Ag2 Sn1 in I4/mmm, #139 by r2SCAN => average Bader charge of Ag -0.13 e, average Bader charge of Sn 0.26 e